First-principles data

When Ta at an interstitial site in beta-Si$_3$N$_4$ (charge +2, spin 3/2, about S6 symmetry, nucleus: Ta with 6 N at 2.37 Å, part of the defect and with the most spin) is calculated with HSE (remark: transition-metal guests' couplings missed their lab check; the orbital term is left out, and may be large; the isotropic part lacks core polarization; in a test radical the isotropic part was over 25% off the all-electron value), the axial ¹⁸¹Ta hyperfine coupling b (A∥ = a + 2b) is -0.16 MHz.